Simulation summary

Within r2SCAN, hexagonal ordered Ta1.5Nb0.5S3 [P6322] is found to have a hole mass (in the ab plane) of 0.29 m_e and a hole mass (along c) of 0.13 m_e. rhombohedral Tl2SrSnCl6 [R3] was studied in r²SCAN+rVV10, where its hole mass (in the ab plane) equals 1.9 m_e and its hole mass (along c) equals 8.1 m_e. monoclinic Cs2RbKBr4 [P2/m] was studied in r²SCAN+rVV10, where its hole mass (at 4° from a) equals 3.3 m_e, its hole mass (along b) equals 3.5 m_e and its hole mass (at 4° from the normal to the ab plane) equals 3.6 m_e. rhombohedral Tl2SrHgBr6 [R3] was studied in r²SCAN+rVV10, where its hole mass (in the ab plane) equals 3.2 m_e and its hole mass (along c) equals 5.5 m_e. Within r²SCAN+U, triclinic Ba2SmMoO6 [P-1] is found to have a hole mass (at 5° from [1−10]) of 3.4 m_e, a hole mass (at 8° from the normal to the ab plane) of 3.7 m_e and a hole mass (at 6° from [110]) of 32 m_e. triclinic Fe2(NH3)10OCl4·8NH3 [P-1] was studied in r²SCAN+U+rVV10, where its hole mass (at 2° from [110]) equals 35 m_e. rhombohedral AuAlS2 [R-3m] was studied in r2SCAN, where its hole mass (in the ab plane) equals 0.67 m_e and its hole mass (along c) equals 0.65 m_e. Within r²SCAN+U+rVV10, triclinic MnInF3 [P-1] is found to have a hole mass (at 14° from b) of 0.42 m_e, a hole mass (at 20° from the normal to the bc plane) of 3.4 m_e and a hole mass (at 8° from the normal to the ab plane) of 18 m_e. triclinic C9H10N2O [P-1] was studied in r²SCAN+rVV10, where its hole mass (at 13° from a) equals 3.4 m_e, its hole mass (at 10° from c) equals 8.4 m_e and its hole mass (at 2° from the normal to the ac plane) equals 45 m_e. monoclinic TbBr2Cl [C2/m] was studied in r²SCAN+rVV10, where its hole mass (at 2° from [101]) equals 0.85 m_e, its hole mass (at 2° from [10−1]) equals 4.4 m_e and its hole mass (along b) equals 5.7 m_e. Within r2SCAN, monoclinic K3SbO4 [P2/c] is found to have a hole mass (along b) of 3.8 m_e, a hole mass (at 3° from [101]) of 10 m_e and a hole mass (at 11° from [10−1]) of 21 m_e. Within r²SCAN+U, monoclinic BaCd2CoF8 [P2/m] is found to have a hole mass (at 4° from c) of 11 m_e and a hole mass (along b) of 16 m_e. Within r²SCAN+rVV10, trigonal Cr2ZrO8 [P-3m1] is found to have a hole mass (in the ab plane) of 3.3 m_e and a hole mass (along c) of 4.7 m_e. orthorhombic Sm2UO6 [Immm] was studied in r2SCAN, where its hole mass (along a) equals 1.1 m_e, its hole mass (along b) equals 1.9 m_e and its hole mass (along c) equals 2.4 m_e. Within r2SCAN, orthorhombic Na2PtO3 [Fddd] is found to have a hole mass (along b) of 1.4 m_e, a hole mass (along c) of 3.4 m_e and a hole mass (along a) of 3.7 m_e. hexagonal Na6CaO4 [P63mc] was studied in r2SCAN, where its hole mass (in the ab plane) equals 17 m_e and its hole mass (along c) equals 8.3 m_e. Within r2SCAN, monoclinic Y4MnS7 [Cm] is found to have a hole mass (at 17° from the normal to the ab plane) of 1.2 m_e, a hole mass (along b) of 5.3 m_e and a hole mass (at 17° from a) of 25 m_e. orthorhombic SrGaO(BO3) [Pccn] was studied in r2SCAN, where its hole mass (along c) equals 3.4 m_e and its hole mass (along a) equals 4.9 m_e. Within r²SCAN+rVV10, monoclinic C2H5AgN2O5 [P21/c] is found to have a hole mass (at 3° from a) of 1.2 m_e and a hole mass (at 3° from the normal to the ab plane) of 8.6 m_e. TmWO4Cl [P-1] was studied in r2SCAN, where its hole mass (along c) equals 0.67 m_e and its hole mass (at 14° from a) equals 15 m_e. Within r²SCAN+rVV10, rhombohedral CsKPb2Cl6 [R3] is found to have a hole mass (in the ab plane) of 0.43 m_e and a hole mass (along c) of 0.48 m_e. tetragonal KTl2PaF8 [I-4m2] was studied in r2SCAN, where its hole mass (in the ab plane) equals 3.1 m_e. triclinic SrAsS3 [P1] was studied in r²SCAN+rVV10, where its hole mass (at 22° from a) equals 2.0 m_e, its hole mass (at 23° from [1−11]) equals 4.0 m_e and its hole mass (at 12° from [1−1−1]) equals 7.3 m_e. Ba2TbInS5 [Cmc21] was studied in r²SCAN+rVV10, where its hole mass (along b) equals 0.61 m_e, its hole mass (along c) equals 3.1 m_e and its hole mass (along a) equals 3.2 m_e.